DFT results

We ran optB88-vdW//rev-vdW-DF2 on SiO(ads) on PtSi(011) (b < a < c setting) with outermost Si layer (remark: the same calculation in rev-vdW-DF2 missed its lab check) and found that its surface binding energy of the adsorbate, Eb (negative if bound) is -2.55 eV and its ΔEf (vs. H2O(g), SiH4(g), H2(g)) is -1.32 eV.

We ran RPBE-D3//r²SCAN+rVV10 on HfCp(NMe2)3 adsorbed on 4H-SiC(0001), with one H on each top Si atom (coverage 1.02 × 10¹⁴ cm⁻², molecular state) (remark: not checked against measurements) and found that its adsorption energy, negative when adsorption is favourable is -0.65 eV.

We ran rev-vdW-DF2//r²SCAN+rVV10 on adsorbed HCl on amorphous SiO2 at an OH coverage of 4.1 groups per nm² (coverage 0.69 × 10¹⁴ cm⁻², molecular state) (remark: the same calculation in r2SCAN+rVV10 missed its lab check; one small patch, and a learned potential made the glass; the surface is metastable, as it has a lower form) and found that its adsorption energy, negative when adsorption is favourable is -0.47 eV.

When H2O2 on clean AlN(10-10) (coverage 1.08 × 10¹⁴ cm⁻², molecular state) is calculated with ωB97M-V//r²SCAN+rVV10 (remark: not checked against measurements; at best metastable, as a reacted form is lower in r2SCAN+rVV10), the adsorption energy, negative when adsorption is favourable is -1.75 eV.

When NH3 on a Si(100)-(2×1) slab whose dimers each hold one OH and one H, with all OH on the same side of the row (coverage 0.85 × 10¹⁴ cm⁻², molecular state) is calculated with RPA+rSE@PBEsol//r²SCAN+rVV10 (remark: not checked against measurements), the adsorption energy, negative when adsorption is favourable is -0.70 eV.

We ran vdW-DF2 on AsH3(ads) on clean Rh(111) (coverage 1.01 × 10¹⁴ cm⁻², molecular state) (remark: the same calculation in r2SCAN+rVV10 missed its lab check; at best metastable, as a reacted form is lower in r2SCAN+rVV10) and found that its adsorption energy, negative when adsorption is favourable is -0.82 eV.

We ran rev-vdW-DF2 on MgCp2 adsorbed on Ru(0001), with a full layer of H in fcc hollows (coverage 0.99 × 10¹⁴ cm⁻², molecular state) (remark: not checked against measurements) and found that its adsorption energy, negative when adsorption is favourable is -0.51 eV.

When RuO4(ads) on clean Mo(110) (coverage 0.89 × 10¹⁴ cm⁻², molecular state) is calculated with r²SCAN+rVV10 (remark: this method missed its lab check; partly dissociated, with a bond stretched by over 18%; at best metastable, as a reacted form is lower in r2SCAN+rVV10), the adsorption energy, negative when adsorption is favourable is -8.13 eV.